Computed values

At the DFT-r2SCAN level, Te substituting for Se (next to 3 Cd and 1 Zn) in Cd2ZnSe3 [P31m] (1 in 18) shows a lattice parameter a of 7.329 angstrom, a lattice parameter c of 6.967 angstrom, an average distance from the dopant site to its 4 nearest neighbors of 2.726 angstrom and a volumetric strain based on volume per atom of 1.234 %.